Computed values

We ran r2SCAN+SOC on a (001)-oriented surface of HfRhAl in Pnma, #62 (11.2 Å slab) and found that its vacuum work function is 3.88 eV.
We ran PBEsol on a (111)-oriented surface of Hf2Co6B in Fm-3m, #225 (4.3 Å slab) and found that its vacuum work function is 4.75 eV.
We ran HSE12s on the (110) surface of YSc2Ni3 in P4/mmm (6.8 Å film) and found that its vacuum work function is 3.37 eV.
We ran HSE06 on a (001)-oriented surface of YRu4P2 in P42/mnm, #136 (3.7 Å slab) and found that its vacuum work function is 4.29 eV.
We ran PBEsol on a (110)-oriented surface of NiCu4 in I4/m, #87 (4.0 Å slab) and found that its vacuum work function is 4.61 eV.
We ran r2SCAN+rVV10 on a (100)-oriented surface of CoAgAl2 in I-4m2, #119 (11.0 Å slab) and found that its vacuum work function is 4.12 eV.
We ran HSE06 on a (001)-oriented surface of Sr2P in Fd-3m, #227 (6.2 Å slab) and found that its vacuum work function is 2.70 eV.
We ran r2SCAN+SOC on the (110) surface of Sr4Cu2Al3 in C2/m (11.7 Å film) and found that its vacuum work function is 2.44 eV.
We ran PBEsol on a (101)-oriented surface of RhCu4Zn5 in P4/mmm, #123 (8.7 Å slab) and found that its vacuum work function is 4.37 eV.
We ran rev-vdW-DF2 on a (010) film of Nb3Mo2Ru (slab thickness ca. 14 Å, Miller indices {110} in the underlying cubic lattice, Pt substitution at the outermost Ru positions) and found that its vacuum work function is 4.69 eV.
We ran r2SCAN on a (110)-oriented surface of Sc4AgZn5 in P4/mmm, #123 (9.3 Å slab) and found that its vacuum work function is 3.86 eV.
When a (001)-oriented surface of YP5 in P21/m, #11 (5.2 Å slab) is calculated with r2SCAN, the vacuum work function is 4.75 eV.